First-principles data

an α-In2Se3-type monolayer of In2SeTe2 (Te-In-Se-In-Te from the bottom), in a form with both metals fourfold, on the polar form's lattice by r²SCAN+rVV10 (remark: not checked against measurements) => energy relative to the polar form 104.40 meV per 5-atom cell
an α-In2Se3-type monolayer of Ga2Se2Te (Se-Ga-Te-Ga-Se from the bottom), in a form with sixfold metals and the middle anion centred (AbCaB), on the polar form's lattice by DFT-LDA (remark: not checked against measurements; rough, as the gap is nearly or fully closed; the gap closes away from the polar form, so it's sensitive to the k-mesh; the polar form is unstable) => energy relative to the polar form 25.14 meV per 5-atom cell
In<sub>2</sub>S<sub>3</sub> monolayer in the α-In<sub>2</sub>Se<sub>3</sub> structural family, in a form with sixfold metals and the middle anion off-centre, on the polar form's lattice by DFT-LDA (remark: not checked against measurements) => energy relative to the polar form -49.12 meV per 5-atom cell
single quintuple layer of GaInTe<sub>3</sub> in the α-In<sub>2</sub>Se<sub>3</sub> type with Te-Ga-Te-In-Te atomic sheets from the bottom, the polar form is the one with its fourfold metal below, in a form with sixfold metals and the middle anion centred (AbCaB), on its own relaxed lattice by r²SCAN (remark: not checked against measurements; the gap closes away from the polar form, so it's sensitive to the k-mesh) => energy relative to the polar form 497.89 meV per 5-atom cell
1L In<sub>2</sub>SSe<sub>2</sub> (α-In<sub>2</sub>Se<sub>3</sub> prototype, bottom→top Se-In-S-In-Se), in a form with sixfold metals and the middle anion centred (AbCaB), on its own relaxed lattice by GGA-PBEsol (remark: not checked against measurements) => energy relative to the polar form 113.46 meV per 5-atom cell
single-layer α-In<sub>2</sub>Se<sub>3</sub>-structured Ga<sub>2</sub>SeTe<sub>2</sub> with atomic planes Se/Ga/Te/Ga/Te from the bottom up, the polar form is the one with its fourfold metal below, in a form that is polar, but stacked as AbBaC, on its own relaxed lattice by GGA-PBEsol (remark: not checked against measurements; rough, as the gap is nearly or fully closed; the gap closes away from the polar form, so it's sensitive to the k-mesh) => energy relative to the polar form 3.91 meV per 5-atom cell
an α-In2Se3-type monolayer of AlInSeTe2 (Te-Al-Se-In-Te from the bottom), the polar form is the one with its fourfold metal below, in a form that is polar, but stacked as AbBaC, on its own relaxed lattice by DFT-LDA (remark: not checked against measurements; the gap closes away from the polar form, so it's sensitive to the k-mesh) => energy relative to the polar form 14.04 meV per 5-atom cell
single quintuple layer of AlGaSe<sub>3</sub> in the α-In<sub>2</sub>Se<sub>3</sub> type with Se-Al-Se-Ga-Se atomic sheets from the bottom, the polar form is the one with its fourfold metal below, in a form with the polarity reversed, on its own relaxed lattice by r²SCAN+rVV10 (remark: not checked against measurements) => energy relative to the polar form -333.29 meV per 5-atom cell
an α-In2Se3-type monolayer of AlInS3 (S-Al-S-In-S from the bottom), the polar form is the one with its fourfold metal below, in a form with sixfold metals and the middle anion centred (AbCaB), on the polar form's lattice by HSE06 on r²SCAN+rVV10 geometries (remark: not checked against measurements) => energy relative to the polar form 370.15 meV per 5-atom cell
an α-In2Se3-type monolayer of AlInSe3 (Se-Al-Se-In-Se from the bottom), the polar form is the one with its fourfold metal below, in a form that is polar, but stacked as AbBaC, on its own relaxed lattice by r²SCAN (remark: not checked against measurements) => energy relative to the polar form -3.73 meV per 5-atom cell
an α-In2Se3-type monolayer of GaInS3 (S-Ga-S-In-S from the bottom), the polar form is the one with its fourfold metal below, in a form with the polarity reversed, on its own relaxed lattice by DFT-LDA (remark: not checked against measurements) => energy relative to the polar form 428.92 meV per 5-atom cell
1L In<sub>2</sub>S<sub>2</sub>Se (α-In<sub>2</sub>Se<sub>3</sub> prototype, bottom→top S-In-Se-In-S), in a form that is polar, but stacked as AbBaC, on the polar form's lattice by GGA-PBEsol (remark: not checked against measurements) => energy relative to the polar form 4.61 meV per 5-atom cell
an α-In2Se3-type monolayer of AlInSSe2 (Se-Al-S-In-Se from the bottom), the polar form is the one with its fourfold metal below, in the reversed form with its fourfold metal above, on the polar form's lattice by r²SCAN (remark: not checked against measurements) => energy relative to the polar form 374.30 meV per 5-atom cell, electrostatic potential offset of the upper vacuum from the lower vacuum 1.728 V
an α-In2Se3-type monolayer of AlInTe3 (Te-Al-Te-In-Te from the bottom), the polar form is the one with its fourfold metal below, in a form with sixfold metals and the middle anion off-centre, on the polar form's lattice by GGA-PBEsol (remark: not checked against measurements; the gap closes away from the polar form, so it's sensitive to the k-mesh) => energy relative to the polar form 6.64 meV per 5-atom cell
Al<sub>2</sub>Te<sub>3</sub> monolayer in the α-In<sub>2</sub>Se<sub>3</sub> structural family, in a form with sixfold metals and the middle anion centred (AbCaB), on the polar form's lattice by r²SCAN+rVV10 (remark: not checked against measurements) => energy relative to the polar form 333.76 meV per 5-atom cell